The band of the antisymmetric Ge-H stretch of GeH3 bonded to Ge (2 modes per cell) at the reacting site after the step GeH4(g) + Cl* → GeH3* + HCl(g) (at a surface Ge atom next to Si) on Si(001)-2x1 with a chemisorbed Cl layer (2.4 nm² per periodic cell) was studied in r²SCAN+rVV10 (remark: the product may have lower forms), where its min. harmonic freq. in the band equals 2182 cm^-1 and its highest harmonic normal-mode frequency within the band equals 2193 cm^-1.
Within r²SCAN+rVV10, the band of the Si-O stretch of OH bonded to Si (mixed with the bend of OH bonded to Si; motion of the slab's own bonds; 4 modes per cell) at the reacting site before the step O-H* + InMe3 → O-InMe2* + CH4 on α-cristobalite SiO2(101) with 4.9 single silanols per nm² (1.6 nm² cell) (remark: such values missed their lab check in r2SCAN+rVV10) is found to have a min. harmonic freq. in the band of 891 cm^-1 and a highest harmonic normal-mode frequency within the band of 952 cm^-1.
Within r²SCAN+rVV10, the band of the rock of CH3 bonded to C (the lower in wavenumber of 2 such; 2 modes per cell) at the reacting site after the step N-H* + Hf(MeCp)2Me(OMe) → N-Hf(MeCp)2(OMe)* + CH4 on (0001) face of beta-Si₃N₄ carrying 6.0 NH₂ sites and 6.0 NH sites per nm² (1.5 nm² per periodic cell) (remark: such values missed their lab check in r2SCAN+rVV10; the product may have lower forms) is found to have a min. harmonic freq. in the band of 987 cm^-1 and a highest harmonic normal-mode frequency within the band of 993 cm^-1.
The band of the antisymmetric deformation of CH3 bonded to Si (6 modes per cell) at the reacting site after the step O-H* + SiMe3(NMe2) → O-SiMe3* + HNMe2 on hydroxylated α-Al₂O₃(0001) slab bearing 15.3 bridging OH per square nanometer of surface (1.4 nm² per periodic cell) was studied in r²SCAN+rVV10 (remark: such values missed their lab check in r2SCAN+rVV10; the product may have lower forms), where its min. harmonic freq. in the band equals 1437 cm^-1 and its highest harmonic normal-mode frequency within the band equals 1485 cm^-1.